Computed values

Q: What does LDA give for Ge3SO6 [Cmcm, No. 63] (P = 2 GPa)?
A: The unit-cell parameter a is 9.652 angstrom, the unit-cell edge length b is 10.27 angstrom, the lattice constant c is 5.379 angstrom, the crystal density is 4.308 g/cm³ and the avg. NN distance rNN is 1.738 angstrom.

Task: estimate the r2SCAN result for K2PbCuBr6 [Fm-3m].
Answer: unit-cell parameter a 10.91 angstrom, crystal density 4.237 g/cm³ and avg. NN distance rNN 2.862 angstrom

Q: What does PBE give for Ti2Ir3Pt3B2 [P4mm, No. 99]?
A: The unit-cell parameter a is 3.912 angstrom, the lattice constant c is 9.597 angstrom, the crystal density is 14.47 g/cm³, the avg. NN distance rNN is 2.196 angstrom, the shortest Ir–neighbor distance in the first coordination shell is 1.980 angstrom and the longest Ir bond length in the first coordination shell is 2.127 angstrom.

Q: What does rVV10 give for SnPtSe4 [P-3m1, No. 164] (biaxial ε∥ = -1.5%, (0001) plane)?
A: The unit-cell parameter a is 3.825 angstrom, the lattice constant c is 11.41 angstrom, the crystal density is 7.236 g/cm³, the avg. NN distance rNN is 2.664 angstrom, the shortest Pt–neighbor distance in the first coordination shell is 2.571 angstrom and the longest Pt bond length in the first coordination shell is 2.571 angstrom.

Task: estimate the PBE+U result for Na2Ti3VO9 [C2/m, No. 12].
Answer: unit-cell parameter a 17.24 angstrom, unit-cell edge length b 3.763 angstrom, lattice constant c 12.13 angstrom and β angle of the conventional unit cell 106.2 degrees

Task: estimate the PBE result for ordered Ta0.25Nb0.75N [Pm, No. 6].
Answer: unit-cell parameter a 5.655 angstrom, unit-cell edge length b 3.225 angstrom, lattice constant c 5.732 angstrom, crystal density 8.193 g/cm³, avg. NN distance rNN 2.053 angstrom and β angle of the conventional unit cell 90.46 degrees

Task: estimate the PBE+U result for Li4Ti3Mn5O16 [Cm, No. 8].
Answer: unit-cell parameter a 10.25 angstrom, unit-cell edge length b 5.913 angstrom, lattice constant c 9.749 angstrom and β angle of the conventional unit cell 92.50 degrees

Q: What does PBE give for Hf2TiNbN4 [Pmn2_1, No. 31] (biaxial ε∥ = +1%, (001) plane)?
A: The unit-cell parameter a is 3.093 angstrom, the unit-cell edge length b is 10.93 angstrom, the lattice constant c is 5.265 angstrom, the crystal density is 10.33 g/cm³, the avg. NN distance rNN is 2.202 angstrom and the shortest Ti–neighbor distance in the first coordination shell is 2.188 angstrom.

Q: What does PBEsol give for tetragonal LaC2 [I4/mmm, No. 139]?
A: The unit-cell parameter a is 3.889 angstrom, the lattice constant c is 6.530 angstrom, the crystal density is 5.480 g/cm³ and the avg. NN distance rNN is 1.736 angstrom.
In experiments on it, a = 3.92, c = 6.56 Å (CaC2 type, tetragonal) and the density is 5.29 g/cm³ (tetragonal, 298 K).

Q: What does PBE give for Sr2ZnMoO6 [Fm-3m, No. 225] (P = 4.5 GPa)?
A: The unit-cell parameter a is 7.935 angstrom, the crystal density is 5.750 g/cm³ and the avg. NN distance rNN is 2.105 angstrom.

Q: What does r2SCAN give for CdHg2ZnTe4 [Pmm2] (+2.4% uniaxial strain along [001])?
A: The unit-cell parameter a is 4.515 angstrom, the unit-cell edge length b is 9.057 angstrom, the lattice constant c is 6.603 angstrom, the crystal density is 6.700 g/cm³, the avg. NN distance rNN is 2.752 angstrom and the shortest Hg–neighbor distance in the first coordination shell is 2.844 angstrom.

Q: What does PBE give for WTi3Si4 [Pmm2, No. 25]?
A: The unit-cell parameter a is 2.992 angstrom, the unit-cell edge length b is 8.171 angstrom, the lattice constant c is 4.879 angstrom, the crystal density is 6.122 g/cm³, the avg. NN distance rNN is 2.629 angstrom and the shortest Ti–neighbor distance in the first coordination shell is 2.620 angstrom.

Task: estimate the r²SCAN+D3(BJ) result for HfSSe [P3m1] (+1.5% biaxial strain in the (0001) plane).
Answer: unit-cell parameter a 3.738 angstrom, lattice constant c 23.97 angstrom, crystal density 6.631 g/cm³, avg. NN distance rNN 2.600 angstrom, shortest Se–neighbor distance in the first coordination shell 2.660 angstrom and longest Se bond length in the first coordination shell 2.674 angstrom

Task: estimate the PBEsol result for MgNiCr4O8 [F-43m, No. 216] (remark: doubtful).
Answer: unit-cell parameter a 8.274 angstrom, crystal density 4.913 g/cm³ and avg. NN distance rNN 1.967 angstrom

Q: What does PBE give for LiBS2 [R3m]?
A: The unit-cell parameter a is 3.373 angstrom, the lattice constant c is 18.65 angstrom, the crystal density is 2.219 g/cm³ and the avg. NN distance rNN is 1.972 angstrom.

Task: estimate the PBE result for Dy11Co4SnGe5 [Cm, No. 8].
Answer: unit-cell parameter a 17.84 angstrom, unit-cell edge length b 4.138 angstrom, lattice constant c 13.57 angstrom and β angle of the conventional unit cell 106.1 degrees